First-principles data

With GGA-PBE, we obtain for monoclinic Al₃GaIn₂P₆ [Cm] (+2% uniaxial strain along [010]) a calculated direct band gap of 1.518 eV.
Calculations on rhombohedral AlBNP [R3m] with r²SCAN+D3(BJ) yield a calculated direct band gap of 2.042 eV.